Calculated properties

compound & system & method & remark & Gibbs energy of the product complex relative to the separated reactants (25 °C) [kJ/mol] \\
\hline
rupture of the Si–N linkage of the Si(NH2)2-NH moiety in a ring-shaped silicon nitride model cluster, Si(NH2)2NH(SiH2NH)3, by H3PO4 in water & explicit solvation by 3 further H2O, 1 mol dm⁻³ etchant, by an associative mechanism & r2SCAN-D4/SMD//B3LYP-D4 & this method missed its lab check & -103.9 \\